Calculated properties

[PET-OMat-S+D3(BJ) (machine-learned potential)] BiSbSTeSe [Cm] (remark: without LO-TO splitting): ω_max(Γ) = 234 cm-1
[DFT-LDA] Al2GeTe [I-42d]: orientationally averaged effective hole mass (harmonic average) = 0.198 m_0